hybrid DFT (HSE06) gives Pt on Ga's site in zinc-blende GaAs (F-43m) (charge -2, spin 1/2, about Cs symmetry, nucleus: As with 3 Ga at 2.40 to 2.43 Å and 1 Pt at 2.41 Å, 2.41 Å from the atom with the most spin, mean of 2 alike) a ⁷⁵As nuclear quadrupole coupling constant of -67.5 MHz, a nuclear quadrupole coupling asymmetry η of 0.20, a N↑ − N↓ in the atom's Voronoi cell of 0.042 electrons, an atomic s spin population ρs (PAW sphere) of 0.002 electrons, a l = 1 component of the spin population in the atom's PAW sphere of 0.014 electrons and a Nd↑ − Nd↓ in the atom's PAW sphere of 0.002 electrons. DD-PBE0 on HSE06 geometries gives a nearest-neighbor Y_Hf–Li_i pair in baddeleyite-type hafnium oxide (charge -1, spin 1/2, about C1 symmetry, nucleus: Hf with 7 O at 2.06 to 2.27 Å and 1 Li at 2.44 Å, with the most spin) (remark: hardly checked against measurements for such a metal; this charge is never the stable one; the orbital term is left out, and may be large; the isotropic part lacks core polarization) an isotropic component of the ¹⁷⁷Hf hyperfine tensor of -1.01 MHz and a ¹⁷⁷Hf anisotropic hyperfine parameter b (A∥ = a + 2b) of 7.96 MHz.